Simulation summary

1. film of Mo on Si(111): r2SCAN interfacial energy σ 0.89 J/m^2
2. NbB2 on CdZnTe2(001): r2SCAN interfacial energy σ 1.07 J/m^2
3. film of RhIn on In2AsP(001): r2SCAN interfacial energy σ 0.71 J/m^2
4. film of TaGe2 on ZnSe(001): r2SCAN interfacial energy σ 0.96 J/m^2
5. film of Al on O-terminated diamond(100): r2SCAN interfacial energy σ -5.18 J/m^2
6. film of IrSi on Si(100), with H segregation: r2SCAN interfacial energy σ 1.23 J/m^2
7. film of Ti2Pd on c-BN(001): r2SCAN interfacial energy σ 2.95 J/m^2
8. film of Mo8P5 on InAlAs2(001): r2SCAN interfacial energy σ 1.14 J/m^2
9. film of LaPt5 on 3C-SiC(110): r2SCAN interfacial energy σ 0.79 J/m^2
10. film of HfSi on InP(110): r2SCAN interfacial energy σ 0.80 J/m^2
11. ZrRh3 on BeTe(001): r2SCAN interfacial energy σ 0.50 J/m^2
12. film of Ni2In3 on InAs(110): r2SCAN interfacial energy σ 0.78 J/m^2
13. film of MgY on AlN(10-10): r2SCAN interfacial energy σ 0.66 J/m^2
14. film of YIr on 4H-SiC(0001): r2SCAN interfacial energy σ 1.38 J/m^2
15. film of V on 4H-SiC(000-1): r2SCAN interfacial energy σ 1.03 J/m^2
16. InBi on GaN(0001): r2SCAN interfacial energy σ 1.30 J/m^2
17. YAg on AlN(000-1): r2SCAN interfacial energy σ 1.02 J/m^2
18. film of WGe2 on AlN(0001): r2SCAN interfacial energy σ 2.33 J/m^2
19. film of Rh2P on diamond(100): r2SCAN interfacial energy σ 4.62 J/m^2
20. film of MoSi2 on InGaP2(110): r2SCAN interfacial energy σ 1.71 J/m^2
21. Cr on N-terminated diamond(001): r2SCAN interfacial energy σ 3.05 J/m^2
22. film of AuCu3 on CdSe(10-10): r2SCAN interfacial energy σ 0.94 J/m^2
23. film of Zr on AlGaAs2(110): r2SCAN interfacial energy σ -0.96 J/m^2
24. ErS on Si(001): r2SCAN interfacial energy σ 0.70 J/m^2